{"compound": "Y4Sb2S3", "space_group": "P-43m", "method": "PBE", "ρ [g/cc]": 3.762, "nearest-neighbor distance averaged over all atoms [Å]": 2.827, "length of lattice vector a [Å]": 6.746, "mean bond length between the S site and its 4 nearest neighbours [Å]": 2.868}